Computed values

With DFT-PBEsol, we obtain for vacancy-ordered double perovskite Rb2WCl6 a formation energy of -1.41 eV per atom. As measured, Rb2WCl6 (Fm-3m) has a formation enthalpy of -1429 kJ/mol (single crystal, 298 K).